Simulation summary

NaScAg2Cl6 (space group R3), at 3 GPa by optPBE-vdW => hole effective mass (harmonic mean over directions) 4.029 m0
C<sub>34</sub>H<sub>16</sub> (space group P2<sub>1</sub>/c), -0.75% equibiaxial strain in (001) by SCAN+rVV10 => hole effective mass (harmonic mean over directions) 2.832 m0
CrGaB2O6 (space group R-3), +2.25% uniaxial strain along [0001] by rSCAN (remark: doubtful) => hole effective mass (harmonic mean over directions) 3.372 m0
Ge (space group P43212), +1% biaxial strain in the (001) plane, other dimensions held by GFN1-xTB (tight binding) => hole effective mass (harmonic mean over directions) 0.200 m0, energy relative to the unstrained structure 2.296 meV/atom, average in-plane stress (σ<sub>xx</sub> + σ<sub>yy</sub>)/2 (tensile > 0) 1.594 GPa; vs experiment: unstrained Ge (Fd-3m): hole mass 0.3 m_e (density-of-states)
InSe, two-dimensional (2D) nanosheet, uniaxial strain of -0.8% parallel to the shortest primitive vector by GGA-PBEsol (remark: doubtful) => hole effective mass (harmonic mean over directions) 3.670 m0
BiLuO<sub>6</sub>Sr<sub>2</sub> (space group C2/m), +1.6% equibiaxial strain in (010) by GGA-PBEsol (remark: doubtful) => hole effective mass (harmonic mean over directions) 1.295 m0
Kr (space group Fm-3m), 2 GPa by rVV10 (remark: doubtful) => hole effective mass (harmonic mean over directions) 1.198 m0
Ga5P3As2 (space group C2), -2% biaxial strain in the (010) plane by r²SCAN => hole effective mass (harmonic mean over directions) 0.199 m0, energy relative to the unstrained structure 7.757 meV/atom, average in-plane stress (σ<sub>xx</sub> + σ<sub>yy</sub>)/2 (tensile > 0) -2.976 GPa
alpha-MoNiO<sub>4</sub> by r2SCAN+rVV10 (remark: doubtful) => hole effective mass (harmonic mean over directions) 2.757 m0
inverse spinel Mg<sub>2</sub>O<sub>4</sub>Ti (space group Imma), -1.5% equibiaxial strain in (001) by GGA-PBEsol (remark: doubtful) => hole effective mass (harmonic mean over directions) 1.783 m0
CsK<sub>5</sub>Sb<sub>2</sub> (space group P3m1) by GGA-PBEsol (remark: doubtful) => hole effective mass (harmonic mean over directions) 1.606 m0
Bi<sub>4</sub>O<sub>12</sub>ScY<sub>3</sub> (space group Pm) by r2SCAN+D3(BJ) => hole effective mass (harmonic mean over directions) 1.427 m0
hexagonal BN, +0.5% [1-100] uniaxial strain by rev-vdW-DF2 (remark: doubtful) => hole effective mass (harmonic mean over directions) 0.969 m0
CaMgO<sub>10</sub>Ti<sub>4</sub> (space group Amm2), +0.5% [001] uniaxial strain by r2SCAN+D3(BJ) => hole effective mass (harmonic mean over directions) 2.388 m0, energy relative to the unstrained structure 0.113 meV/atom, σ<sub>uniaxial</sub> (tensile > 0) 0.524 GPa
LaO<sub>12</sub>Sb<sub>2</sub>Sn<sub>2</sub>Y (space group P31m) by r²SCAN => hole effective mass (harmonic mean over directions) 2.913 m0
CI2Se4 (space group Pna21), at 2 GPa by r2SCAN+rVV10 => hole effective mass (harmonic mean over directions) 1.585 m0